Simulation summary

1. low-density amorphous InGaZnO₄ (5.24 g/cm³), In atom (bonded to 5 O at 2.03 to 2.29 Å), defect-free, quenched sample 7: r2SCAN with semicore states (remark: such values missed their lab check, which had only other elements; a learned potential made the glass) ¹¹⁵In quadrupole coupling C_Q (eQV_zz/h) -141 MHz
2. amorphous In-Ga-Zn oxide (In:Ga:Zn = 3:1:1), In atom (bonded to 6 O at 2.10 to 2.44 Å), defect-free, quenched sample 1: r2SCAN with semicore states (remark: such values missed their lab check, which had only other elements; a learned potential made the glass) ¹¹⁵In quadrupole coupling C_Q (eQV_zz/h) 131 MHz